Ir3La2Mn (01-12) [R-3m, no. 166], terminated by half a layer of MnIr over La by r2SCAN -> m_loc of the uppermost Mn sites 4.01 μ_B
delafossite CuO2Sc [R-3m, no. 166], native Cu interstitial by DD-RSH-CAM -> donor level (+1/0) above Ev 3.33 eV, donor ionization energy (+1/0) 1.28 eV, acceptor ionization energy (0/-1) 4.02 eV, acceptor level (0/-1) below Ec 0.58 eV
CdCu4S8Sn2Zn (102) [P-42m, no. 111], terminated by half a layer of S over Cu2ZnSnS2, from the bulk band edges by HSE06 -> IP 5.92 eV
CaHAsO4·H2O [Pbcn], interstitial Ca, in the growth that favours it most by r2SCAN+rVV10 with HSE06 band edges (remark: further charges may be stable) -> E_form (EF at midgap) 1.29 eV
B2CeClO4 (010) [P-1, no. 2], terminated by Cl over Ce, O and O, from the bulk band edges by r2SCAN+U -> electron affinity χ 3.83 eV
CaLuAlO4 [Pnma, no. 62], random alloy by r2SCAN -> energy of mixing 74.6 meV atom⁻¹, mixing enthalpy interaction parameter 1.045 eV per shared site, mass density 6.43 g cm⁻³, relative excess volume V^E/V_Vegard 1.2 %
B2Nb3 [P4/mbm, no. 127], dilute substitutional Hf on the Nb site by r2SCAN -> ΔH_sol at saturation 0.19 eV, volume change 2.5 Å³ per solute atom
As3Ba5 (10-11) [P6_3/mcm, no. 193], terminated by Ba over As, from the bulk band edges by HSE06 -> electron affinity χ 2.34 eV